First-principles data

When MgTl2Po2 in Ibam is calculated with r2SCAN+rVV10, the 6s orbital population per Tl atom (occupied states) is 1.9, the centroid of the occupied Tl 6s PDOS (E_VBM = 0) is -5.08 eV, the 6p orbital population per Tl atom (occupied states) is 1.2, the centroid of the occupied Tl 6p PDOS (E_VBM = 0) is -2.90 eV, the 6p orbital population per Po atom (occupied states) is 4.6 and the centroid of the occupied Po 6p PDOS (E_VBM = 0) is -1.73 eV.
We ran r2SCAN+U on Li4CrAsO6 in C2 and found that its 3d orbital population per Cr atom (occupied states) is 4.1, its centroid of the occupied Cr 3d PDOS (E_VBM = 0) is -1.95 eV, its 4s orbital population per As atom (occupied states) is 0.7, its centroid of the occupied As 4s PDOS (E_VBM = 0) is -9.67 eV, its 4p orbital population per As atom (occupied states) is 1.2 and its centroid of the occupied As 4p PDOS (E_VBM = 0) is -6.08 eV.
We ran r2SCAN+rVV10 on Rb4CePa3S12 in Im-3m and found that its 5f orbital population per Pa atom (occupied states) is 1.7, its protactinium 5f band centre (filled states only, Fermi level at zero) is -1.34 eV, its 3p orbital population per S atom (occupied states) is 4.5 and its sulfur 3p band centre (filled states only, Fermi level at zero) is -1.73 eV.
We ran r2SCAN+U on Ba2PuAmO6 in Immm and found that its 6d orbital population per Am atom (occupied states) is 1.4, its centroid of the occupied Am 6d PDOS (E_VBM = 0) is -4.14 eV, its 5f orbital population per Am atom (occupied states) is 5.9, its centroid of the occupied Am 5f PDOS (E_VBM = 0) is -1.52 eV, its 2p orbital population per O atom (occupied states) is 4.8 and its centroid of the occupied O 2p PDOS (E_VBM = 0) is -3.39 eV.
When Li4Ca2MgSi2N6 in C2/m is calculated with DFT-r2SCAN, the 3p orbital population per Si atom (occupied states) is 1.1, the centroid of the occupied Si 3p PDOS (E_VBM = 0) is -3.72 eV, the 2p orbital population per N atom (occupied states) is 4.7 and the centroid of the occupied N 2p PDOS (E_VBM = 0) is -2.01 eV.
We ran DFT-r2SCAN on Y6Ni2In in Immm and found that its 4d orbital population per Y atom (occupied states) is 2.0, its yttrium 4d band centre (filled states only, Fermi level at zero) is -1.45 eV, its 3d orbital population per Ni atom (occupied states) is 8.9, its nickel 3d band centre (filled states only, Fermi level at zero) is -2.01 eV, its 5s orbital population per In atom (occupied states) is 1.2 and its indium 5s band centre (filled states only, Fermi level at zero) is -5.76 eV.
When Fe2Al in C2/m is calculated with DFT-r2SCAN, the 3d orbital population per Fe atom (occupied states) is 6.8, the iron 3d band centre (filled states only, Fermi level at zero) is -2.70 eV, the 3p orbital population per Al atom (occupied states) is 2.6 and the aluminum 3p band centre (filled states only, Fermi level at zero) is -4.07 eV.
We ran r2SCAN+rVV10 on FePd2Te6 in C2/m and found that its 3d orbital population per Fe atom (occupied states) is 6.6, its iron 3d band centre (filled states only, Fermi level at zero) is -3.00 eV, its 4d orbital population per Pd atom (occupied states) is 9.1, its palladium 4d band centre (filled states only, Fermi level at zero) is -3.89 eV, its 5s orbital population per Te atom (occupied states) is 1.9 and its tellurium 5s band centre (filled states only, Fermi level at zero) is -11.68 eV.
When Sc5Ga2Te2 in Cmce is calculated with DFT-r2SCAN, the 5s orbital population per Te atom (occupied states) is 1.7, the tellurium 5s band centre (filled states only, Fermi level at zero) is -12.64 eV, the 5p orbital population per Te atom (occupied states) is 4.6 and the tellurium 5p band centre (filled states only, Fermi level at zero) is -4.33 eV.
We ran r2SCAN+rVV10 on MnSbO2At in P21/m and found that its 2p orbital population per O atom (occupied states) is 5.1, its centroid of the occupied O 2p PDOS (E_VBM = 0) is -5.13 eV, its 6p orbital population per At atom (occupied states) is 5.4 and its centroid of the occupied At 6p PDOS (E_VBM = 0) is -1.91 eV.
When Y2Pt3ZnSn4 in P-4m2 is calculated with DFT-r2SCAN, the 4d orbital population per Y atom (occupied states) is 2.0, the yttrium 4d band centre (filled states only, Fermi level at zero) is -2.34 eV, the 5d orbital population per Pt atom (occupied states) is 9.1, the platinum 5d band centre (filled states only, Fermi level at zero) is -3.69 eV, the 3d orbital population per Zn atom (occupied states) is 10 and the zinc 3d band centre (filled states only, Fermi level at zero) is -7.77 eV.
We ran r2SCAN+rVV10 on Sr2IrZn in R3m and found that its 5d orbital population per Ir atom (occupied states) is 8.8, its iridium 5d band centre (filled states only, Fermi level at zero) is -2.04 eV, its 3d orbital population per Zn atom (occupied states) is 10 and its zinc 3d band centre (filled states only, Fermi level at zero) is -7.25 eV.
When KTi2V3O12 in R-3c is calculated with DFT-r2SCAN, the 3p orbital population per K atom (occupied states) is 6.0, the centroid of the occupied K 3p PDOS (E_VBM = 0) is -11.22 eV, the 3d orbital population per Ti atom (occupied states) is 1.9, the centroid of the occupied Ti 3d PDOS (E_VBM = 0) is -3.46 eV, the 3d orbital population per V atom (occupied states) is 2.9 and the centroid of the occupied V 3d PDOS (E_VBM = 0) is -3.37 eV.
When Bi3MgZn2O8 in P-1 is calculated with DFT-r2SCAN, the 6s orbital population per Bi atom (occupied states) is 1.6, the bismuth 6s band centre (filled states only, Fermi level at zero) is -9.31 eV, the 6p orbital population per Bi atom (occupied states) is 1.4, the bismuth 6p band centre (filled states only, Fermi level at zero) is -4.73 eV, the 3d orbital population per Zn atom (occupied states) is 9.9 and the zinc 3d band centre (filled states only, Fermi level at zero) is -5.86 eV.
We ran DFT-r2SCAN on Sc3Ag4Al2 in C2/m and found that its 3d orbital population per Sc atom (occupied states) is 1.8, its scandium 3d band centre (filled states only, Fermi level at zero) is -1.78 eV, its 4d orbital population per Ag atom (occupied states) is 9.7, its silver 4d band centre (filled states only, Fermi level at zero) is -5.37 eV, its 3p orbital population per Al atom (occupied states) is 2.8 and its aluminum 3p band centre (filled states only, Fermi level at zero) is -2.53 eV.
When La12Fe6Ga in Im-3 is calculated with DFT-r2SCAN, the 5d orbital population per La atom (occupied states) is 2.3, the lanthanum 5d band centre (filled states only, Fermi level at zero) is -1.41 eV, the 4f orbital population per La atom (occupied states) is 0.1, the lanthanum 4f band centre (filled states only, Fermi level at zero) is -1.08 eV, the 3d orbital population per Fe atom (occupied states) is 6.8 and the iron 3d band centre (filled states only, Fermi level at zero) is -2.25 eV.
We ran DFT-r2SCAN on Ti4Mn3Au in P4/mmm and found that its 3d orbital population per Ti atom (occupied states) is 2.9, its titanium 3d band centre (filled states only, Fermi level at zero) is -1.88 eV, its 3d orbital population per Mn atom (occupied states) is 5.9, its manganese 3d band centre (filled states only, Fermi level at zero) is -1.84 eV, its 5d orbital population per Au atom (occupied states) is 9.6 and its gold 5d band centre (filled states only, Fermi level at zero) is -5.49 eV.
When Ti4Nb3Sn in P4/mmm is calculated with DFT-r2SCAN, the 3d orbital population per Ti atom (occupied states) is 2.9, the titanium 3d band centre (filled states only, Fermi level at zero) is -1.28 eV, the 4d orbital population per Nb atom (occupied states) is 4.5, the niobium 4d band centre (filled states only, Fermi level at zero) is -1.51 eV, the 5s orbital population per Sn atom (occupied states) is 1.3 and the tin 5s band centre (filled states only, Fermi level at zero) is -8.29 eV.
When Ba4Se in Pm-3m is calculated with r2SCAN+rVV10, the 5p orbital population per Ba atom (occupied states) is 6.0, the barium 5p band centre (filled states only, Fermi level at zero) is -14.64 eV, the 4p orbital population per Se atom (occupied states) is 5.5 and the selenium 4p band centre (filled states only, Fermi level at zero) is -3.55 eV.
When BaYCuSi3 in Fmmm is calculated with DFT-r2SCAN, the 5p orbital population per Ba atom (occupied states) is 6.0, the barium 5p band centre (filled states only, Fermi level at zero) is -13.29 eV, the 4d orbital population per Y atom (occupied states) is 2.1, the yttrium 4d band centre (filled states only, Fermi level at zero) is -2.26 eV, the 3d orbital population per Cu atom (occupied states) is 9.7 and the copper 3d band centre (filled states only, Fermi level at zero) is -3.52 eV.
We ran r2SCAN+rVV10 on C3H5LiO2 in P21/c and found that its 1s orbital population per H atom (occupied states) is 0.7, its centroid of the occupied H 1s PDOS (E_VBM = 0) is -4.09 eV, its 2p orbital population per C atom (occupied states) is 2.7, its centroid of the occupied C 2p PDOS (E_VBM = 0) is -3.94 eV, its 2p orbital population per O atom (occupied states) is 4.8 and its centroid of the occupied O 2p PDOS (E_VBM = 0) is -2.45 eV.
When C12H16CoN2O6 in C2/c is calculated with r2SCAN+rVV10, the 2p orbital population per C atom (occupied states) is 2.5, the centroid of the occupied C 2p PDOS (E_VBM = 0) is -5.99 eV, the 2p orbital population per O atom (occupied states) is 4.8 and the centroid of the occupied O 2p PDOS (E_VBM = 0) is -4.92 eV.
We ran r2SCAN+rVV10 on C10H10N2O in P-1 and found that its 2p orbital population per C atom (occupied states) is 2.7, its centroid of the occupied C 2p PDOS (E_VBM = 0) is -4.86 eV, its 1s orbital population per H atom (occupied states) is 0.7, its centroid of the occupied H 1s PDOS (E_VBM = 0) is -5.65 eV, its 2p orbital population per O atom (occupied states) is 4.6 and its centroid of the occupied O 2p PDOS (E_VBM = 0) is -3.39 eV.
We ran r2SCAN+rVV10 on CaZrI6 in C2/c and found that its 4d orbital population per Zr atom (occupied states) is 2.6, its 5p orbital population per I atom (occupied states) is 5.4 and its centroid of the occupied I 5p PDOS (E_VBM = 0) is -1.54 eV.